DFT results

When the (0 1 1) surface of SbTeSe<sub>3</sub> (P-1) is calculated with r²SCAN+rVV10, the specific surface energy is 0.25 J/m². When Al<sub>2</sub>VO<sub>5</sub> (Cmcm) is calculated with HSE06 hybrid DFT, the calculated electronic band gap is 2.23 eV. When Zr<sub>2</sub>ZnSb<sub>3</sub> (P-4m2) is calculated with r2SCAN meta-GGA, the rigidity modulus is 54 GPa and the Young's modulus (Y) is 135 GPa. When CsNaF2 (Cmcm) is calculated with BSE on r²SCAN, the fluorine K-edge XANES linear dichroic signal is 1.71 Mb and the Bethe-Salpeter exciton binding energy E<sub>b</sub> of the first F 1s absorption peak is 1.1 eV.